Within ωB97M-V/SMD//B3LYP-D4 with 12 explicit outer waters, the binding of C2O4²⁻ to [Ru(H2O)6]³⁺ in water to give [Ru(C2O4)(H2O)4]⁺ and 2 H2O (ligand, in any protonation state: oxalate) (remark: this method missed its lab check; the method's mean absolute error on like measurements is 1.8 log units) is found to have a log K for binding at 25 °C of 12.3 and a ΔG°_rxn(25 °C) of -70.4 kJ mol⁻¹.

TiCl* dissociation to Ti* and Cl* on the Al-terminated Al3Ti(110) surface was studied in r²SCAN+rVV10//rev-vdW-DF2 (remark: this method puts whole depositions too far uphill), where its reaction energy with each species adsorbed separately equals 1.03 eV.